1. a 5-atom Sn cluster on hydroxylated α-Al2O3(0001), with 15.3 bridging OH per nm², lowest form found, unreacted with the surface: GGA-PBEsol (remark: the same calculation in r2SCAN+rVV10 missed its lab check) per-atom dissociation energy of the supported cluster into isolated adatoms 1.62 eV, E_3 + E_2 − EN (adsorbed clusters, N the total number of atoms) 3.05 eV
2. amorphous oxide with a metal composition of In:Ga:Zn = 3:1:1, metal with a share of the trapped electrons at an O vacancy (charge 0): HSE06 on r2SCAN geometries (remark: such values missed their lab check; a learned potential made the glass; some sites may ionize in a larger cell) site-averaged magnitude of the ⁷¹Ga NMR quadrupolar coupling C_Q (6 such Ga sites) 17.8 MHz, absolute ⁷¹Ga C_Q (lowest of 6 sites where that metal is Ga) 12.0 MHz, ⁷¹Ga QCC magnitude (C_Q), max. of 6 sites where the metal is Ga 28.2 MHz, ⁷¹Ga NMR C_Q magnitude spread (1σ, 6 sites where that atom is Ga) 5.6 MHz
3. an isolated pair of neutral Xe and Pt atoms, lowest electronic state found, relative to the separate atoms: scalar-relativistic MP2 (remark: not checked against measurements; lacks spin-orbit coupling, which matters here) interatomic potential energy U(r) at r = 2 Å 1.624 eV, interatomic potential energy U(r) at r = 2.2 Å -0.505 eV, interatomic potential energy U(r) at r = 2.4 Å -0.990 eV
4. freestanding (-111)-oriented monoclinic ZrO2 (P21/c) thin film with a thickness of 5 cation layers, 3 NH3 adsorbed on each surface per 44 Å² cell: r2SCAN+rVV10 (remark: not checked against measurements) mean surface M–(μ_2-NH2) distance 2.29 Å, mean Bader charge qB of surface NH2 species shared by 2 metal centres -0.64 e, mean NH3–cation bond distance for surface NH3 with 1 cation neighbour 2.46 Å, average Bader charge on surface NH3 species coordinated to 1 metal atom 0.03 e, mean d(M–O_3c) at the surface 2.13 Å, avg. Bader charge of surface O (CN = 3) -1.32 e